First-principles data

* Al4GaN3O3 (Pmm2): LDA excess enthalpy over a mechanical mixture of Pmm2 Al5N3O3 and Pmm2 Ga5N3O3 -40.47 meV atom⁻¹